Computed values

BiSnBS4 (P21, #4), point defect V_S, position 2a, x/a = 0.1, y/b = 0.48, z/c = 0.92 by DFT-HSE06 (remark: further charges may be stable) => charge-state transition level (2+/+) referenced to the VBM 0.80 eV, charge-state transition level (2+/+) under the CBM 1.25 eV, charge-state transition level (+/0) referenced to the VBM 0.82 eV, charge-state transition level (+/0) under the CBM 1.23 eV
Pt8Al21 (I41/a, #88), (100) face, terminated by a half layer of Al over Al and Al by DFT-r2SCAN => shift of the outer Al atoms toward the vacuum, relative to the slab midplane -0.40 angstrom
Al7BN8 (Cm), interstitial Al by r2SCAN with HSE06 band edges => unpaired-electron count n_unp at a net charge of +3 0.00, unpaired-electron count n_unp at a net charge of +2 1, unpaired-electron count n_unp at a net charge of +1 0.00, unpaired-electron count n_unp at a net charge of 0 1
LuBiO3 (C2/c, #15), (11-1) face, terminated by O over BiO, from the bulk band edges by DFT-HSE06 => CBM depth below vacuum 3.51 eV